formula  case  functional  remark  result
splitting of Al(CH<sub>3</sub>)<sub>3</sub>Br* into co-products Al(CH<sub>3</sub>)<sub>2</sub>Br* and CH<sub>3</sub>* on the (110) face of molybdenum  -  rev-vdW-DF2  this method missed its lab check; an adsorbate has partly split; a pose with a barely broken bond is lower; the path may rise further; only an estimate, as no saddle converged; a reactant or product has no intact minimum; further bonds break past the saddle  transition-state energy relative to the adsorbed reactant 0.17 eV
reaction Ru(cymene)(tmm)* → Ru(CH2C(CH)CH2)(cymene)* + H* on Ru(0001)  cymene: p-cymene, tmm: trimethylenemethane  r2SCAN+rVV10//rev-vdW-DF2  the same calculation in rev-vdW-DF2 missed its lab check; the path may rise further; only an estimate, as no saddle converged  transition-state energy relative to the adsorbed reactant 0.63 eV; E<sub>TS</sub> − E(gas-phase reactant) -1.65 eV
surface reaction CCHCHCHCC_ads → CCHCHCHC_ads + C<sub>ads</sub> over Rh(111)  -  r2SCAN+rVV10//rev-vdW-DF2  the same calculation in rev-vdW-DF2 missed its lab check; the slab's lower magnetic state isn't used  transition-state energy relative to the adsorbed reactant 0.80 eV
the reaction CCCCC* → CCC* + C2* on Ir(111)  -  r2SCAN+rVV10//rev-vdW-DF2  the same calculation in rev-vdW-DF2 missed its lab check  transition-state energy relative to the adsorbed reactant 1.59 eV
elementary step C5H6* → C5H5* + H* on the Co/Si-terminated (100) surface of CoSi  -  RPBE//rev-vdW-DF2  -  transition-state energy relative to the adsorbed reactant 0.62 eV; E<sub>TS</sub> − E(gas-phase reactant) 0.28 eV